Computed values

According to GGA-PBE, CrMoO6 (P21/m) has a hole effective mass mh* harmonically averaged over directions of 2.001 m_e.
At the optB88-vdW level, TaNbO5 (P2/m) (remark: doubtful) shows a hole effective mass mh* harmonically averaged over directions of 4.481 m_e.
At the r²SCAN level, SrGeMoO6 (P312) shows a hole effective mass mh* harmonically averaged over directions of 2.560 m_e.
At the PBE+D3(BJ) level, Al2InGa3As6 (P31m) shows a hole effective mass mh* harmonically averaged over directions of 0.127 m_e.
At the GGA-PBE level, MgZr2O5 (Cmcm) (remark: doubtful) shows a hole effective mass mh* harmonically averaged over directions of 1.201 m_e.
According to GGA-PBEsol, MgScSe2I (I-4m2) has a hole effective mass mh* harmonically averaged over directions of 1.166 m_e, an arithmetic mean of the Voigt and Reuss shear moduli of 12.46 GPa, an isotropic Young's modulus in the Voigt–Reuss–Hill (VRH) scheme of 34.15 GPa, a C11 of 53.16 GPa and a C12 of 29.32 GPa.
According to GGA-PBE, PbCdSSe (Pmm2) (remark: doubtful) has a hole effective mass mh* harmonically averaged over directions of 0.735 m_e.
At the GGA-PBEsol level, LuScSi2O7 (C2) (-0.8% (010) biaxial strain) shows a hole effective mass mh* harmonically averaged over directions of 2.748 m_e, an energy relative to the unstrained structure of 1.411 meV/atom and a mean in-plane stress σ∥ (positive = tensile) of -2.163 GPa.
According to revPBE+D3(BJ), GaAlN2 (P3m1) has a hole effective mass mh* harmonically averaged over directions of 0.645 m_e.
At the GGA-PBE level, ScBiAl2O6 (R3) shows a hole effective mass mh* harmonically averaged over directions of 1.741 m_e.
At the GGA-PBE level, In3GaP4 (Cm) (+1% biaxial strain in the (100) plane) shows a hole effective mass mh* harmonically averaged over directions of 0.125 m_e, an energy relative to the unstrained structure of 2.051 meV/atom and a mean in-plane stress σ∥ (positive = tensile) of 1.335 GPa.
At the GGA-PBE level, Na2ZnHfO4 (C2/m) (remark: doubtful) shows a hole effective mass mh* harmonically averaged over directions of 1.287 m_e.
According to RPBE, Mg2CdHgTe4 (Cm) has a hole effective mass mh* harmonically averaged over directions of 0.261 m_e.
According to GGA-PBEsol, KLiTa2O6 (R3) (3 GPa) (remark: doubtful) has a hole effective mass mh* harmonically averaged over directions of 2.263 m_e.
At the PBE+D3(BJ) level, Ga8Te2Se5S (P3m1) (under uniaxial strain of -1.5% in the [11-20] direction) (remark: doubtful: the gap is so narrow that the bands may be inverted) shows a hole effective mass mh* harmonically averaged over directions of 0.264 m_e.
According to GGA-PBE, CsRbCl2 (P4/mmm) (remark: doubtful) has a hole effective mass mh* harmonically averaged over directions of 1.701 m_e.
At the GGA-PBE level, Ba2ZrSnO6 (P4/mmm) (+2.4% biaxial strain in the (001) plane) (remark: doubtful) shows a hole effective mass mh* harmonically averaged over directions of 1.260 m_e and an energy relative to the unstrained structure of 14.83 meV/atom.
According to rev-vdW-DF2, WMo3Te8 (Imm2) (under uniaxial strain of +1.2% in the [010] direction) (remark: doubtful) has a hole effective mass mh* harmonically averaged over directions of 0.680 m_e.
Measurements on unstrained SiC (alpha, wurtzite, P63mc) find a hole mass of 1 m_e (300 K). According to GFN1-xTB (tight binding), 24R-carborundum (R3m) (under biaxial strain of +3% in the (0001) plane, other dimensions fixed) has a hole effective mass mh* harmonically averaged over directions of 0.768 m_e.
At the PBEsol+D3(BJ) level, gamma-P3N5 (Imm2) (-1.2% biaxial strain in the (001) plane) (remark: doubtful) shows a hole effective mass mh* harmonically averaged over directions of 1.094 m_e.
At the GLLB-SC level, silicon(IV) oxide (P6_222) (+2% [0001] uniaxial strain, lateral dimensions fixed) (remark: doubtful) shows a hole effective mass mh* harmonically averaged over directions of 3.971 m_e.
According to TPSS, Cs3MgBr5 (I4/mcm) (remark: doubtful) has a hole effective mass mh* harmonically averaged over directions of 2.417 m_e.
According to GGA-PBEsol, KLaTi2O6 (P4/mmm) (with the lattice vectors of KLaHf2O6) (remark: doubtful) has a hole effective mass mh* harmonically averaged over directions of 1.540 m_e.
According to r²SCAN, PbGeO2 (P4/nmm) has a hole effective mass mh* harmonically averaged over directions of 1.669 m_e.
According to r²SCAN, kappa-aluminum(III) oxide (+1.2% (010) biaxial strain) has a hole effective mass mh* harmonically averaged over directions of 2.757 m_e, an energy relative to the unstrained structure of 3.063 meV/atom and a mean in-plane stress σ∥ (positive = tensile) of 4.818 GPa.
According to DFT-LDA, lanthanum zinc titanate (R-3) (-2% (0001) biaxial strain) has a hole effective mass mh* harmonically averaged over directions of 0.819 m_e.
At the GGA-PBE level, Hf4S7Se (Pm) shows a hole effective mass mh* harmonically averaged over directions of 0.338 m_e.
At the r²SCAN level, YScInN3 (C2/m) (4 GPa) shows a hole effective mass mh* harmonically averaged over directions of 0.589 m_e.
At the GGA-PBEsol level, a sheet of CoCrCl6 shows a hole effective mass mh* harmonically averaged over directions of 3.217 m_e and a maximum local spin moment of 2.755 μ_B.
At the PW91 level, SnSi2O6 (C222) (remark: doubtful) shows a hole effective mass mh* harmonically averaged over directions of 1.721 m_e.
At the SCAN level, anhydrous magnesium chloride (P4_2/mnm) (-1% (001) biaxial strain) shows a hole effective mass mh* harmonically averaged over directions of 1.422 m_e, an energy relative to the unstrained structure of 1.194 meV/atom and a mean in-plane stress σ∥ (positive = tensile) of -0.821 GPa.
According to r²SCAN, rhombohedral lanthanum aluminium oxide (under uniaxial strain of +2.25% in the [11-20] direction) (remark: doubtful) has a hole effective mass mh* harmonically averaged over directions of 1.588 m_e.